Calculated properties

The reaction O-H* + Ru(EtCp)(NC4H4) → O-Ru(NC4H4)* + EtCpH (Ru(EtCp)(NC4H4) = (ethylcyclopentadienyl)(pyrrolyl)ruthenium) on amorphous Ta2O5 with 4.7×10¹⁴ OH/cm² (A = 1.27 nm² per cell) was studied in r2SCAN+rVV10 (remark: one patch of a glass that a learned potential made; the slab has a lower form), where its Ru–O bond length of the newly formed bond in the product equals 2.01 Å.